First-principles data

formula  method  nearest-neighbor Rh distance at the saddle point of the minimum-barrier hop [Å]  height h at the TS of the most favorable hop, above the top atom of the clean surface [Å]  net Bader charge at the saddle point of the lowest-energy hopping path [e]  magnitude of the adatom's Hirshfeld magnetic moment (spin only) at the easiest hop's transition state [μB]
single Mn atom adsorbed on Rh(111) at a biaxial strain of −3%  GGA-PBEsol  2.38  1.96  0.65  4.23